Calculated properties

Q: What does r2SCAN+rVV10 give for the reaction N-H* + RuCpEt(CO)2 → N-Ru(C5H5)(CO)2* + C2H6 (RuCpEt(CO)2 = dicarbonyl(cyclopentadienyl)(ethyl)ruthenium) on AlN(0001) with 75% of the surface Al atoms bearing NH2 and 25% bearing NH3 (1.00 nm² cell) (remark: the polar slab has an unscreened field)?
A: The length of the new Ru-N bond in the product is 2.24 Å.